First-principles data

Q: What does rev-vdW-DF2//r2SCAN+rVV10 give for the etch step (*Ge)2GeH2 → the surface without it + GeH2(g) (GeH2 leaving; once the site has reacted with 1 H2) on (111)-oriented germanium in which every top surface atom carries one H atom (simulation cell of 1.25 nm²) (remark: r2SCAN+rVV10 missed its lab check on barriers; a lower path may exist; includes the relief of any strain from the step before; no saddle was found)?
A: The E$_{act}$ is 2.78 eV.

Task: estimate the HSE06-D3(BJ)//r2SCAN+rVV10 with a ωB97M-V cluster correction result for the reaction O-H* + InMe3 → O-InMe2* + CH4 (first ligand exchange) on dried amorphous SiO2, with strained, exposed Si and 1.4 free OH per nm² (in-plane supercell area of 1.45 nm²) (remark: r2SCAN+rVV10 missed its lab check on barriers; may bind too strongly, as part of the slab is held; one patch of a glass that a learned potential made).
Answer: ΔE‡ relative to the adsorbed reactants 0.65 eV and overall barrier E$_b$ (biggest climb from any state to a downstream state, up to and including desorption) 0.65 eV

Q: What does r2SCAN+rVV10 give for the reaction AlMe2Cl → AlMeCl* + Me* (dissociative adsorption) on bare Si(100), with buckled dimers (p(2×2)) (1.18 nm² cell) (remark: this method missed its lab check on barriers; no saddle was found; the barrier from the intact adsorbed state is unknown)?
A: The E$_{act}$, referenced to the start of the path is 0.00 eV.